formula	system	functional	remark	result
F-terminated amorphous Al₂O₃ (7.2 F nm⁻²)	reaction Ru(tmm)(CO)3 → Ru(tmm)(CO)2* + CO (Ru(tmm)(CO)3 = tricarbonyl(trimethylenemethane)ruthenium) at a full inhibitor layer of (dimethylamino)trimethylsilane (bound by SiMe3(NMe2) → SiMe3(NMe2)*; 0.9 per nm²), A = 1.11 nm², P = 10 Pa	transition-state theory on optB88-vdW//r2SCAN+rVV10	not checked against measurements; one patch of a glass that a learned potential made; the slab has a lower form; with estimated vibrations	log10 of the net rate per site in s⁻¹, ignoring competing reactions (150 °C) -8.5; log10 of the net rate per site in s⁻¹, ignoring competing reactions (250 °C) -6.9; log10 of the net rate per site in s⁻¹, ignoring competing reactions (350 °C) -5.7
Rh (111), bare	reaction Hf(NMe2)4 → C8H23HfN4* + H* (by C-H scission; Hf(NMe2)4 = tetrakis(dimethylamido)hafnium) at a full inhibitor layer of (dimethylamino)trimethylsilane (bound by SiMe3(NMe2) → SiC5H14N* + ½ H2; 2.0 per nm²), less one molecule per cell,, A = 0.99 nm², P = 10 Pa	transition-state theory on optB88-vdW//r2SCAN+rVV10	not checked against measurements; assumes that the H is carried off; its electronic state is in doubt; r2SCAN+rVV10's magnetism here may be an artefact; with estimated vibrations	log10 of the net rate per site in s⁻¹, ignoring competing reactions (150 °C) 3.9; log10 of the net rate per site in s⁻¹, ignoring competing reactions (250 °C) 2.2; log10 of the net rate per site in s⁻¹, ignoring competing reactions (350 °C) 0.8
Co (0001), bare	reaction RuCpEt(CO)2 → Ru(C5H5)Et(CO)* + CO* (RuCpEt(CO)2 = dicarbonyl(cyclopentadienyl)(ethyl)ruthenium), A = 0.84 nm², P = 10 Pa	transition-state theory on optB88-vdW//r2SCAN+rVV10	r2SCAN+rVV10 missed its lab check on sticking probabilities	log10 of the net rate per site in s⁻¹, ignoring competing reactions (150 °C) 4.2; log10 of the net rate per site in s⁻¹, ignoring competing reactions (250 °C) 4.2; log10 of the net rate per site in s⁻¹, ignoring competing reactions (350 °C) 4.1; log10 of the net rate per site in s⁻¹, ignoring competing reactions (450 °C) 3.2
Cu (110), bare	reaction Ru(tmm)(CO)3 → Ru(tmm)(CO)2* + CO* (Ru(tmm)(CO)3 = tricarbonyl(trimethylenemethane)ruthenium), A = 1.08 nm², P = 10 Pa	transition-state theory on rev-vdW-DF2//r2SCAN+rVV10	this method missed its lab check on sticking probabilities; a higher saddle may lie on the way; the adsorbed molecule has a nearly broken bond; the product can fall back, so it assumes a further step that takes 1 s; with estimated vibrations	log10 of the net rate per site in s⁻¹, ignoring competing reactions (150 °C) -7.1; log10 of the net rate per site in s⁻¹, ignoring competing reactions (250 °C) -5.5; log10 of the net rate per site in s⁻¹, ignoring competing reactions (350 °C) -4.5; log10 of the net rate per site in s⁻¹, ignoring competing reactions (450 °C) -4.0